Computed values

compound	symmetry	functional	remark	result
hexagonal Mg3RhAu2Ga3	P-62m, hexagonal	DFT (r2SCAN)	-	11 component of the elastic stiffness tensor in Voigt notation 161 GPa; 12 component of the elastic stiffness tensor in Voigt notation 85.6 GPa; 13 component of the elastic stiffness tensor in Voigt notation 80.3 GPa; 33 component of the elastic stiffness tensor in Voigt notation 85.0 GPa; 44 component of the elastic stiffness tensor in Voigt notation 51.0 GPa
Y6SiP2S3	C2/m	DFT (r2SCAN)	-	11 component of the elastic stiffness tensor in Voigt notation 193 GPa; 12 component of the elastic stiffness tensor in Voigt notation 32.5 GPa; 13 component of the elastic stiffness tensor in Voigt notation 33.7 GPa; 22 component of the elastic stiffness tensor in Voigt notation 164 GPa; 23 component of the elastic stiffness tensor in Voigt notation 68.5 GPa; 33 component of the elastic stiffness tensor in Voigt notation 159 GPa
hexagonal ScTiB4	P6/mmm, hexagonal	DFT (r2SCAN)	-	11 component of the elastic stiffness tensor in Voigt notation 603 GPa; 12 component of the elastic stiffness tensor in Voigt notation 49.6 GPa; 13 component of the elastic stiffness tensor in Voigt notation 76.6 GPa; 33 component of the elastic stiffness tensor in Voigt notation 432 GPa; 44 component of the elastic stiffness tensor in Voigt notation 227 GPa
Na3ScBr6	P-31c	r2SCAN+rVV10	-	11 component of the elastic stiffness tensor in Voigt notation 28.7 GPa; 12 component of the elastic stiffness tensor in Voigt notation 16.0 GPa; 13 component of the elastic stiffness tensor in Voigt notation 14.4 GPa; 33 component of the elastic stiffness tensor in Voigt notation 31.7 GPa; 44 component of the elastic stiffness tensor in Voigt notation 9.0 GPa; 15 component of the elastic stiffness tensor in Voigt notation 0.6 GPa
orthorhombic Mn2NiPd6	Fmmm, orthorhombic	DFT (r2SCAN)	-	11 component of the elastic stiffness tensor in Voigt notation 201 GPa; 12 component of the elastic stiffness tensor in Voigt notation 152 GPa; 13 component of the elastic stiffness tensor in Voigt notation 128 GPa; 22 component of the elastic stiffness tensor in Voigt notation 199 GPa; 23 component of the elastic stiffness tensor in Voigt notation 136 GPa; 33 component of the elastic stiffness tensor in Voigt notation 204 GPa
hexagonal BaC6	P63/mmc, hexagonal	DFT (r2SCAN)	-	11 component of the elastic stiffness tensor in Voigt notation 653 GPa; 12 component of the elastic stiffness tensor in Voigt notation 81.7 GPa; 13 component of the elastic stiffness tensor in Voigt notation 21.4 GPa; 33 component of the elastic stiffness tensor in Voigt notation 134 GPa; 44 component of the elastic stiffness tensor in Voigt notation 17.7 GPa
Sr3Cu2TaO9	P-3m1	DFT (r2SCAN)	-	11 component of the elastic stiffness tensor in Voigt notation 274 GPa; 12 component of the elastic stiffness tensor in Voigt notation 103 GPa; 13 component of the elastic stiffness tensor in Voigt notation 95.8 GPa; 33 component of the elastic stiffness tensor in Voigt notation 281 GPa; 44 component of the elastic stiffness tensor in Voigt notation 79.9 GPa; 14 component of the elastic stiffness tensor in Voigt notation 10.0 GPa
orthorhombic Sr2Pd3P3	Immm, orthorhombic	DFT (r2SCAN)	-	11 component of the elastic stiffness tensor in Voigt notation 168 GPa; 12 component of the elastic stiffness tensor in Voigt notation 63.2 GPa; 13 component of the elastic stiffness tensor in Voigt notation 81.0 GPa; 22 component of the elastic stiffness tensor in Voigt notation 139 GPa; 23 component of the elastic stiffness tensor in Voigt notation 63.2 GPa; 33 component of the elastic stiffness tensor in Voigt notation 183 GPa
monoclinic SiP2O7	P21/c, monoclinic	DFT (r2SCAN)	-	46 component of the elastic stiffness tensor in Voigt notation 10.9 GPa
hexagonal BaSnAsO	P63mc, hexagonal	r2SCAN+rVV10	elastically unstable	11 component of the elastic stiffness tensor in Voigt notation 51.9 GPa; 12 component of the elastic stiffness tensor in Voigt notation 89.3 GPa; 13 component of the elastic stiffness tensor in Voigt notation 23.4 GPa; 33 component of the elastic stiffness tensor in Voigt notation 67.0 GPa; 44 component of the elastic stiffness tensor in Voigt notation 25.1 GPa
hexagonal LuFe6Ge6	P6/mmm, hexagonal	DFT (r2SCAN)	-	11 component of the elastic stiffness tensor in Voigt notation 248 GPa; 12 component of the elastic stiffness tensor in Voigt notation 70.0 GPa; 13 component of the elastic stiffness tensor in Voigt notation 55.7 GPa; 33 component of the elastic stiffness tensor in Voigt notation 328 GPa; 44 component of the elastic stiffness tensor in Voigt notation 66.1 GPa
orthorhombic Sr2Pt5Ga4	Fmmm, orthorhombic	DFT (r2SCAN)	-	44 component of the elastic stiffness tensor in Voigt notation 43.3 GPa; 55 component of the elastic stiffness tensor in Voigt notation 66.9 GPa; 66 component of the elastic stiffness tensor in Voigt notation 45.7 GPa
monoclinic CdSbP	C2, monoclinic	r2SCAN+rVV10	-	46 component of the elastic stiffness tensor in Voigt notation 2.4 GPa
MoMnRh2	I4/mmm	DFT (r2SCAN)	-	11 component of the elastic stiffness tensor in Voigt notation 281 GPa; 12 component of the elastic stiffness tensor in Voigt notation 169 GPa; 13 component of the elastic stiffness tensor in Voigt notation 183 GPa; 33 component of the elastic stiffness tensor in Voigt notation 361 GPa; 44 component of the elastic stiffness tensor in Voigt notation 142 GPa; 66 component of the elastic stiffness tensor in Voigt notation 152 GPa
Ba3Ga4	Immm	DFT (r2SCAN)	-	44 component of the elastic stiffness tensor in Voigt notation 18.1 GPa; 55 component of the elastic stiffness tensor in Voigt notation 6.7 GPa; 66 component of the elastic stiffness tensor in Voigt notation 20.3 GPa
C18H26CuN4O8S2	P-1	r2SCAN+rVV10	-	24 component of the elastic stiffness tensor in Voigt notation 5.7 GPa; 25 component of the elastic stiffness tensor in Voigt notation -0.9 GPa; 26 component of the elastic stiffness tensor in Voigt notation 7.0 GPa; 34 component of the elastic stiffness tensor in Voigt notation 1.3 GPa; 35 component of the elastic stiffness tensor in Voigt notation -1.0 GPa; 36 component of the elastic stiffness tensor in Voigt notation 0.7 GPa
Mg3Pd2Si	C2/m	DFT (r2SCAN)	-	46 component of the elastic stiffness tensor in Voigt notation -5.1 GPa
rhombohedral Nb5Al2C3	R-3m, rhombohedral	DFT (r2SCAN)	-	11 component of the elastic stiffness tensor in Voigt notation 373 GPa; 12 component of the elastic stiffness tensor in Voigt notation 106 GPa; 13 component of the elastic stiffness tensor in Voigt notation 128 GPa; 33 component of the elastic stiffness tensor in Voigt notation 337 GPa; 44 component of the elastic stiffness tensor in Voigt notation 153 GPa; 14 component of the elastic stiffness tensor in Voigt notation -7.5 GPa
monoclinic RbZn(HSeO3)2Cl	P2/c, monoclinic	DFT (r2SCAN)	-	11 component of the elastic stiffness tensor in Voigt notation 45.2 GPa; 12 component of the elastic stiffness tensor in Voigt notation 16.0 GPa; 13 component of the elastic stiffness tensor in Voigt notation 20.4 GPa; 22 component of the elastic stiffness tensor in Voigt notation 28.2 GPa; 23 component of the elastic stiffness tensor in Voigt notation 18.4 GPa; 33 component of the elastic stiffness tensor in Voigt notation 87.3 GPa
Zr4Ru7Ge6	Im-3m	DFT (r2SCAN)	-	11 component of the elastic stiffness tensor in Voigt notation 358 GPa; 12 component of the elastic stiffness tensor in Voigt notation 124 GPa; 44 component of the elastic stiffness tensor in Voigt notation 115 GPa
tetragonal Ag2CuAlSe4	I-4, tetragonal	DFT (r2SCAN)	-	11 component of the elastic stiffness tensor in Voigt notation 67.7 GPa; 12 component of the elastic stiffness tensor in Voigt notation 64.4 GPa; 13 component of the elastic stiffness tensor in Voigt notation 56.5 GPa; 33 component of the elastic stiffness tensor in Voigt notation 66.5 GPa; 44 component of the elastic stiffness tensor in Voigt notation 12.8 GPa; 66 component of the elastic stiffness tensor in Voigt notation 18.2 GPa
Y3Mg3CuZnAl	P-6	DFT (r2SCAN)	-	11 component of the elastic stiffness tensor in Voigt notation 99.4 GPa; 12 component of the elastic stiffness tensor in Voigt notation 29.1 GPa; 13 component of the elastic stiffness tensor in Voigt notation 55.3 GPa; 33 component of the elastic stiffness tensor in Voigt notation 71.0 GPa; 44 component of the elastic stiffness tensor in Voigt notation 61.3 GPa
monoclinic Y3CuSi3	C2/m, monoclinic	DFT (r2SCAN)	-	44 component of the elastic stiffness tensor in Voigt notation 85.7 GPa; 55 component of the elastic stiffness tensor in Voigt notation 58.6 GPa; 66 component of the elastic stiffness tensor in Voigt notation 71.6 GPa; 15 component of the elastic stiffness tensor in Voigt notation -3.8 GPa; 25 component of the elastic stiffness tensor in Voigt notation 6.3 GPa; 35 component of the elastic stiffness tensor in Voigt notation 4.3 GPa
monoclinic Ca2CuAg	P21/m, monoclinic	DFT (r2SCAN)	-	46 component of the elastic stiffness tensor in Voigt notation -0.6 GPa